DFT results

* cubic BaMn3Co4O12 [Im-3, no. 204]: PBE+U V/N 10.3 Å³ per atom
* Sr3HfZr2O9 [P4/mmm], +2% uniaxial strain along [001]: revTPSS orientationally averaged effective hole mass (harmonic average) 1.286 m0, elastic strain energy 4.920 meV per atom, uniaxial normal stress (compression negative) 5.735 GPa
* rhombohedral ordered Ge0.125Si0.875C [R3m, no. 160]: PET-OMat-S (machine-learned potential) V/N 10.7 Å³ per atom
* rhombohedral ZrSSe [R3m, no. 160]: DFT-LDA average vF 1.912 10⁵ m/s
* orthorhombic ordered Cd0.5Zn0.5F2 [Cmmm, no. 65]: PET-MAD-S 1.6+D3(BJ) (machine-learned potential) (remark: without LO-TO splitting) top zone-centre optical mode 507 1/cm
* cubic KBaZrNbO6 [F-43m, no. 216]: GGA-PBEsol cell length a 8.182 Å, density 5.537 g/cc, mean nearest-neighbour (NN) spacing 2.184 Å
* tin diselenide (SnSe2), 2D slab: HSE calculated smallest direct gap 1.758 eV
* Nb2Co2CuAg [Pmma], +1.5% shear strain between [100] and [010]: r2SCAN+rVV10 magnetic moment 0.67 Bohr magnetons per atom